Simulation summary

Task: estimate the DFT-r2SCAN result for BaRuSi (P4/nmm).
Answer: partial DOS of Ba 5d states at E_F per eV and Ba atom 0.54, partial DOS of Ru 4d states at E_F per eV and Ru atom 0.41 and partial DOS of Si 3p states at E_F per eV and Si atom 0.31

Task: estimate the DFT-r2SCAN result for CaLa2Sn5 (Cmcm).
Answer: partial DOS of Ca 3d states at E_F per eV and Ca atom 0.24, partial DOS of La 5d states at E_F per eV and La atom 0.56, partial DOS of La 4f states at E_F per eV and La atom 0.14, partial DOS of Sn 5s states at E_F per eV and Sn atom 0.051 and partial DOS of Sn 5p states at E_F per eV and Sn atom 0.32

Task: estimate the DFT-r2SCAN result for Ba₂Pt₃CuSb₄ (P4̄m2).
Answer: partial DOS of Ba 5d states at E_F per eV and Ba atom 0.37, partial DOS of Pt 5d states at E_F per eV and Pt atom 0.38, partial DOS of Cu 3d states at E_F per eV and Cu atom 0.14, partial DOS of Sb 5s states at E_F per eV and Sb atom 0.061 and partial DOS of Sb 5p states at E_F per eV and Sb atom 0.51

Q: What does r²SCAN+rVV10 give for InTi3S6 (P-3m1)?
A: The partial DOS of In 5s states at E_F per eV and In atom is 0.094, the partial DOS of In 5p states at E_F per eV and In atom is 0.39, the partial DOS of Ti 3d states at E_F per eV and Ti atom is 0.68 and the partial DOS of S 3p states at E_F per eV and S atom is 0.069.

Task: estimate the r²SCAN+rVV10 result for Au₃Sb₂Te₂ (P1̄).
Answer: partial DOS of Au 5d states at E_F per eV and Au atom 0.074, partial DOS of Sb 5s states at E_F per eV and Sb atom 0.046, partial DOS of Sb 5p states at E_F per eV and Sb atom 0.36, partial DOS of Te 5s states at E_F per eV and Te atom 0.025 and partial DOS of Te 5p states at E_F per eV and Te atom 0.39

Q: What does DFT-r2SCAN give for TiNi₂Pd₃ (Cmmm)?
A: The partial DOS of Ti 3d states at E_F per eV and Ti atom is 0.61, the partial DOS of Ni 3d states at E_F per eV and Ni atom is 1.21 and the partial DOS of Pd 4d states at E_F per eV and Pd atom is 0.36.

Q: What does DFT-r2SCAN give for Sc₂MoRh₅B₂ (P4/mbm)?
A: The partial DOS of Sc 3d states at E_F per eV and Sc atom is 0.23, the partial DOS of Mo 4d states at E_F per eV and Mo atom is 1.72, the partial DOS of Rh 4d states at E_F per eV and Rh atom is 0.67 and the partial DOS of B 2p states at E_F per eV and B atom is 0.19.

Q: What does DFT-r2SCAN give for Sc2Ni6Si (C2/m)?
A: The partial DOS of Sc 3d states at E_F per eV and Sc atom is 0.31, the partial DOS of Ni 3d states at E_F per eV and Ni atom is 0.42 and the partial DOS of Si 3p states at E_F per eV and Si atom is 0.28.